Crystal & Symmetry & Case & Functional & Remark & Result & observed \\
\hline
ordered Sc$_{0.25}$Al$_{0.75}$N & R3m & - & r2SCAN+D3(BJ) & - & lowest optical-branch frequency at the BZ center (negative for an imaginary mode) 95.26 1/cm; direction-averaged optical dielectric constant 4.913; direction-averaged n(0) 2.216; birefringence n$_{∥}$ − n$_{⊥}$ relative to the optic axis -0.056 & - \\
ordered Cd$_{0.4}$Zn$_{0.6}$Te & I$\bar{4}$m2 & - & SOGGA & without LO-TO splitting & ω$_{max}$(Γ) 194 1/cm & - \\
TiHf2Nb3C3 & R3 & - & HSE06 & - & DOS near E$_{F}$ (about ±0.2 eV) 0.802 states/eV per atom & - \\
La2O2Se & P-3m1 & at 0.5 GPa & PBEsol & - & lowest optical-branch frequency at the BZ center (negative for an imaginary mode) 105.3 1/cm; average lattice thermal conductivity at 300 K 11.31 W/(m K); basal-plane (⊥ c) lattice thermal conductivity at T = 300 K 11.98 W/(m K); lattice thermal conductivity parallel to c (300 K) 9.954 W/(m K); average lattice thermal conductivity of the isotopically pure crystal at 300 K 11.55 W/(m K) & - \\
Sc2Se3 & P21/m & - & LDA & - & computed bandgap 0.88 eV & Sc2Se3 (Fddd): band gap 2.13 eV \\
InAgTe$_{2}$O$_{8}$ & C2/m & (001) biaxial strain, ε = +3% & PBEsol & doubtful: it relaxed to a cell whose proportions differ from the given one's by over 8% & volume per atom 16.4 A^3/atom & - \\
PtTiSi & P6$_{3}$mc & - & HSE06 & - & elastic stiffness c33 214.0 GPa; elastic stiffness c44 83.06 GPa; Voigt-Reuss-Hill Poisson ratio ν$_{VRH}$ 0.301; polycrystalline longitudinal elastic wave velocity v$_{l}$ 5.401 km s⁻¹; transverse acoustic velocity v$_{T}$ in polycrystalline form 2.882 km s⁻¹; Debye temperature from elastic constants 387.0 K & - \\
As$_{2}$Se$_{3}$ (arsenic triselenide) & C2/m & +1.5% uniaxial deformation along [100] & r2SCAN+D3(BJ) & - & ΔE vs. the undeformed cell 0.532 meV per atom; uniaxial stress (+ tensile, − compressive) 0.484 GPa & - \\
PdHf & P2$_{1}$/m & - & vdW-DF2 & - & DOS near E$_{F}$ (about ±0.2 eV) 0.735 states/eV per atom; mean Fermi speed 2.852 10⁵ m/s & - \\
PbGe4S2Se3 & R3m & - & PBEsol & - & volume per atom 22.0 A^3/atom & - \\
Li2Ga2Se3Te & C2 & - & r2SCAN & - & lowest optical-branch frequency at the BZ center (negative for an imaginary mode) 67.53 1/cm; direction-averaged optical dielectric constant 5.721; direction-averaged n(0) 2.392 & - \\
Y$_{6}$O & P$\bar{3}$1m & - & WC & doubtful: it includes the strain energy of another functional's geometry & formation enthalpy -0.83 eV atom⁻¹ & - \\